PET-OMat-S (machine-learned potential) predicts that monoclinic NiPdSi2 (space group P21/m) (under biaxial strain of +4.5% in the (001) plane) has an E(ε) − E(0) of 29.85 meV atom⁻¹ and a mean in-plane normal stress in the tension-positive convention of 7.344 GPa.